Calculated properties

crystal; system; theory; remark; stable charge with the Fermi level at the VBM of amorphous La2O3 [e]; stable charge with the Fermi level at the CBM of amorphous La2O3 [e]
O interstitial near the amorphous La2O3/amorphous SiO2 interface; 2.7 Å into the amorphous La2O3 from interface 1, bonded to 2 La + 1 O at charge 0, bonded to 3 La + 1 Si at charge -2; TASK; "one site in one model; shallow levels aren't counted; includes a wider rearrangement of the stack; the defect moves or rebonds away from this site"; 0.00; -2
interstitial H near the interface of amorphous La2O3 on amorphous HfO2; 0.1 Å into the amorphous La2O3 from interface 1, bonded to 1 O at charge +1, bonded to 1 Hf + 2 La at charge -1; r2SCAN; "one site in one model; shallow levels aren't counted"; 1; -1